AgCu₈ (space group P3̄1m, #162) | PBEsol+D3(BJ) (remark: doubtful) | density of states within about 0.2 eV of the Fermi level 0.256 states/eV per atom
GdCu₂P₂ (space group I4/mmm, #139) | HSE06 | density of states within about 0.2 eV of the Fermi level 0.241 states/eV per atom | spin polarisation near the Fermi level 3.61 % | largest spin moment on one atom 6.907 μB